Calculated properties

According to HISS, F on O's site in amorphous InGaZnO4 (cooled at 270 K/ps) (mean over sites) (remark: a learned potential made the glass; not checked against measurements; the sites that gave a value needn't be typical) has a reaction energy of filling the O vacancy (negative if favourable) (from ½F2, charge 0 when empty and +1 when filled, Fermi level at the conduction band minimum) of -4.40 eV and a reaction energy of filling the O vacancy (negative if favourable) (from ½F2, charge +2 when empty and +1 when filled, Fermi level at the conduction band minimum) of -5.10 eV.